[r2SCAN-L] Sc₆As₅Se (space group C2/m), (0 1 0) face, slab thickness = 11.5 Å: computed Eg = 0.00 eV
[HSE06] α-AgGaO2 (space group R-3m), Br substituting for O, 12.5% Br: computed largest Eg near the Fermi energy = 1.291 eV, computed E_LUMO − E_HOMO = 0.000 eV [lab value: undoped AgGaO2 (α, delafossite, R-3m): band gap = 2.38 eV]